DFT results

| Crystal | Symmetry | System | Method | Remark | Result | experimental value |
|---|---|---|---|---|---|---|
| Sr₂TiSnO₆ (strontium titanium tin oxide) | #123 | strained +2.25% in shear between [001] and [100] | rigid-ion Morse (force field) | - | energy relative to the unstrained cell 2.097 meV/atom; shear stress 2.337 GPa | - |
| LiOH (lithium hydroxide) | #129 | uniaxial strain ∥ [110]: -2.4%, transverse dimensions constant | GW (G0W0@PBE) | - | calculated band gap 7.50 eV | - |
| Sr₂YRuO₆ (strontium yttrium ruthenate) | #148 | - | MACE-MPA-0 (machine-learned potential) | - | formation energy -2.58 eV per atom | - |
| hexagonal close-packed rhodium metal | - | uniaxial strain ∥ [0001]: +1%, transverse dimensions constant | DFT-PBE | - | density of states within about 0.2 eV of the Fermi level 1.777 states/eV per atom; energy relative to the unstrained cell 1.741 meV/atom; uniaxial stress, positive in tension 3.946 GPa | - |
| orthorhombic calcium chloride | #58 | - | DFT-PBEsol | - | lowest optical phonon at the zone centre (negative if imaginary) 40.59 cm⁻¹; mean electronic relative permittivity 2.879; long-wavelength refractive index (mean over directions) 1.697 | refractive index 1.52 (at 589 nm, 298 K) |
| intermetallic PdPtNi₂ | #10 | - | SevenNet-0 (machine-learned potential) | - | lowest optical phonon at the zone centre (negative if imaginary) 46.65 cm⁻¹ | - |
| GeSc₂Se₂Te₂ | - | sheet | DFT-r2SCAN | doubtful | electron affinity 5.07 eV | - |
| Ti₃WSi₈ (titanium tungsten silicide) | #38 | - | PET-OMat-S (machine-learned potential) | - | formation energy -0.42 eV per atom | - |
| ordered Hf₀.₅Zr₀.₅Se₃ | - | sheet, biaxial strain ε∥ = +1% | PET-OMAD-S (machine-learned potential) | - | energy relative to the unstrained cell 1.491 meV/atom; mean in-plane stress, positive in tension 0.948 N/m | - |
| GeTiO₄ | #186 | - | SevenNet-0+D3(BJ) (machine-learned potential) | - | volume 22.9 Å³ per atom | - |
| ordered LiFeP₀.₅As₀.₅ | #99 | +2% (110) biaxial strain | DFT-PBEsol | - | calculated band gap 0.00 eV | - |
| intermetallic NbVW₂ | #10 | - | SevenNet-l3i5 (machine-learned potential) | - | bulk modulus 248 GPa | - |